First-principles data

Calculations on interstitial Fe in corundum (Al2O3) (0 charge state, S = 1, near-S6 symmetry) with DD-PBE0 on HSE06 geometries yield a combined contribution of all aluminum atoms to the net spin magnetisation of -0.08 electrons, a combined contribution of all iron atoms to the net spin magnetisation of 1.98 electrons and a combined contribution of all oxygen atoms to the net spin magnetisation of 0.10 electrons.
Calculations on C on N's site next to interstitial H in wurtzite AlN (space group P63mc) (charge +1, spin 1/2, about Cs symmetry) with DFT-HSE06 yield a combined contribution of all aluminum atoms to the net spin magnetisation of 0.09 electrons, a combined contribution of all carbon atoms to the net spin magnetisation of 0.56 electrons, a combined contribution of all hydrogen atoms to the net spin magnetisation of 0.06 electrons and a combined contribution of all nitrogen atoms to the net spin magnetisation of 0.30 electrons.